DFT results

Task: estimate the r²SCAN molecular dynamics result for one impact of a neutral 25 eV Cl atom on fluorinated monoclinic HfO2(-111), with 18.3 F per nm² (incident along the normal, aimed at a point 0.1 Å from the highest Hf atom, on a line that passes 0.54 Å from F 1.8 Å above the top and 0.10 Å from Hf at the top, slab at 0 K) (remark: not checked against measurements; one trajectory, not a mean).
Answer: kinetic energy of the F ejected from the front 5.41 eV and exit angle of the F ejected from the front (from the normal) 34 degrees